Computed values

Task: estimate the r²SCAN ΔSCF on r²SCAN+rVV10 geometries result for a surface Ti atom (bonded to 8 Si, and to Cl and Hf of the adsorbate; level with the adsorbate-free surface's top heavy atom; one of 2 alike) beside intact adsorbed HfCl4 on clean (001) face of TiSi2 in the C54 structure (coverage 0.64 per nm²) (remark: its lab check passed, but had no case like this; the thin slab distorts; the surface is metastable, as it has a lower form; partly dissociated, with a bond stretched by over 18%; its calibration, in a metal, may not carry over).
Answer: core-level Ti 2p3/2 binding energy (from the Fermi level, calibrated to one measured line) 453.95 eV

Q: What does r²SCAN ΔSCF on r²SCAN+rVV10 geometries give for a surface Ti atom (bonded to 5 N, and to N of the adsorbate; 0.1 Å below the adsorbate-free surface's top heavy atom) beside reacted N2O (split into N2 (on Ti) and O (on Ti)) on bare TiN(100) (coverage 0.86 per nm²) (remark: its lab check passed, but had no case like this; its calibration, in a metal, may not carry over; other products may be lower)?
A: The core-level Ti 2p3/2 binding energy (from the Fermi level, calibrated to one measured line) is 454.73 eV.